Computed values

| formula | symmetry | system | functional | work function [eV] |
|---|---|---|---|---|
| tetragonal titanium vanadium arsenide TiVAs | P4/nmm | (100)-oriented surface, slab thickness = 10.6 Å | HSE06 | 3.89 |
| monoclinic La-Pd-Au-Sn compound LaPdAuSn2 | P2_1/m | (010)-oriented surface, slab thickness = 9.2 Å | EV93 | 3.58 |